Calculated properties

- MgRuIn2 in Cmcm, (110) slab, 9.7 Å thin film: r2SCAN average distance from each atom to its closest neighbor 2.624 Å, z_max − z_min of the slab's atomic positions 8.917 Å, minimum interatomic distance 2.431 Å
- ordered Mg0.2Cd0.8S in I-4m2, (100) slab, 6.2 Å thin film: HSE06 average distance from each atom to its closest neighbor 2.464 Å, z_max − z_min of the slab's atomic positions 4.390 Å, minimum interatomic distance 2.373 Å
- ordered Zr0.75Ti0.25Se2 in R-3m, sheet, 2-layer-thick film: HSE06+D3 average distance from each atom to its closest neighbor 2.616 Å, thickness d from the bottommost to the topmost atom 9.669 Å, average interlayer distance d 6.495 Å
- PbZnO2 in P4mm, sheet, 2-layer-thick film: r2SCAN+rVV10 average distance from each atom to its closest neighbor 2.136 Å, thickness d from the bottommost to the topmost atom 23.86 Å, average interlayer distance d 13.33 Å
- Ta3Ru4Al in P4/mmm, (110) surface, 6.5 Å film: r2SCAN average distance from each atom to its closest neighbor 2.621 Å, z_max − z_min of the slab's atomic positions 4.558 Å, minimum interatomic distance 2.559 Å
- Pd2Cu7 in P-31m, (10-10) slab, 7.8 Å thin film: r2SCAN average distance from each atom to its closest neighbor 2.471 Å, z_max − z_min of the slab's atomic positions 6.711 Å, minimum interatomic distance 2.424 Å
- CaHg2 in P6/mmm, (11-20) slab, 9.8 Å thin film: r2SCAN average distance from each atom to its closest neighbor 3.011 Å, z_max − z_min of the slab's atomic positions 7.857 Å, minimum interatomic distance 2.839 Å
- PbSnSSe in R3m, (11-20) slab, 8.4 Å thin film: HSE06 average distance from each atom to its closest neighbor 2.715 Å, z_max − z_min of the slab's atomic positions 6.698 Å, minimum interatomic distance 2.618 Å
- Cd2OSe in Cmc2_1, (100) slab, 3.7 Å thin film: r2SCAN average distance from each atom to its closest neighbor 2.198 Å, z_max − z_min of the slab's atomic positions 3.104 Å, minimum interatomic distance 2.074 Å
- TaNb3Ru4 in P4/mmm, (110) surface, 6.4 Å film: r2SCAN average distance from each atom to its closest neighbor 2.650 Å, z_max − z_min of the slab's atomic positions 4.557 Å, minimum interatomic distance 2.601 Å
- AlSnS2 in R-3m, (11-20) surface, 3.5 Å film: r2SCAN average distance from each atom to its closest neighbor 2.413 Å, z_max − z_min of the slab's atomic positions 2.254 Å, minimum interatomic distance 2.260 Å
- ZrTi5C6 in C2/m, (010) slab, 4.6 Å thin film: r2SCAN average distance from each atom to its closest neighbor 2.143 Å, z_max − z_min of the slab's atomic positions 3.154 Å, minimum interatomic distance 2.107 Å